Simulation summary

We ran rev-vdW-DF2 on W((CH3)3CN)2(N(CH3)2)2 adsorbed on Si-terminated tetragonal WSi2(112) and found that its shortest bond from adsorbate W to surface Si is 3.08 Å, its shortest bond from adsorbate W to surface W is 3.22 Å, its shortest bond from adsorbate N to surface Si is 1.87 Å, its C-C bond length within the adsorbate is 1.54 Å, its longest W-N bond length within the adsorbate is 2.27 Å and its longest C-N bond length within the adsorbate is 1.49 Å.